| compound | symmetry | functional | bulk modulus [GPa] |
|---|---|---|---|
| Cu<sub>5</sub>Pt<sub>4</sub>O<sub>9</sub> | I-42m | r²SCAN+U | 178 |
| CaGa2N2 | P63/mmc | r²SCAN | 135 |